Computed values

crystal & space group & functional & calculated band gap [eV] \\
\hline
CdMg2S2Se & R3m, No. 160 & evGW0@r2SCAN & 3.1 \\
MgCd3SeTe3 & P3m1, No. 156 & PBEsol+D3(BJ) & 0.6 \\